Simulation summary

* TiN(100) (clean surface), Cl atom (in C2H6ClSi; bonded to Si, and to Ti of the surface) of reacted SiMe2Cl2 (split into C2H6ClSi (on Ti) and Cl (on Ti)), surface concentration Γ = 0.86 nm⁻²: PBEsol ΔSCF on r2SCAN+rVV10 geometries (remark: its lab check passed, but had no case like this; other products may be lower) core-level Cl 2p3/2 binding energy (from the Fermi level, calibrated to one measured line) 199.46 eV
* F/a-HfO₂ at 6.7 F atoms nm⁻², Cl atom (bonded to Zr) of intact adsorbed ZrCl4, surface concentration Γ = 0.84 nm⁻²: PBEsol ΔSCF on r2SCAN+rVV10 geometries (remark: its lab check passed, but had no case like this; one small patch, and a learned potential made the glass; the surface is metastable, as it has a lower form; a bond of the surface opens) core-level Cl 2p3/2 binding energy (from the vacuum level of the adsorbate-free surface, calibrated to one measured line) 204.72 eV
* clean (101)-oriented anatase-type TiO₂ surface, Cl atom (bonded to Si, and to Ti of the surface) of intact adsorbed Si2Cl6, surface concentration Γ = 0.86 nm⁻²: HSE06 ΔSCF on r2SCAN+rVV10 geometries (remark: its lab check passed, but had no case like this; at best metastable, as a reacted form is lower) core-level Cl 2p3/2 binding energy (from the vacuum level of the adsorbate-free surface, calibrated to one measured line) 206.02 eV
* amorphous SiO₂ terminated with 2.1 OSiMe3 and 2.1 OH per nm², Cl atom (in BCl2; bonded to B; one of 2 alike) of reacted BCl3 (split into CH3BCl2 (with CH3 from the slab, with no bond to the surface) and Cl (on Si)), surface concentration Γ = 0.69 nm⁻²: PBEsol ΔSCF on r2SCAN+rVV10 geometries (remark: its lab check passed, but had no case like this; one small patch, and a learned potential made the glass; the surface is metastable, as it has a lower form; other products may be lower) core-level Cl 2p3/2 binding energy (from the vacuum level of the adsorbate-free surface, calibrated to one measured line) 205.04 eV
* clean surface of Al₂O₃ in the amorphous phase, Cl atom (bonded to Al of the surface) of reacted SiMe3Cl (split into C3H9Si (on O) and Cl (on Al)), surface concentration Γ = 0.90 nm⁻²: PBEsol ΔSCF on r2SCAN+rVV10 geometries (remark: its lab check passed, but had no case like this; one small patch, and a learned potential made the glass; other products may be lower) core-level Cl 2p3/2 binding energy (from the vacuum level of the adsorbate-free surface, calibrated to one measured line) 204.41 eV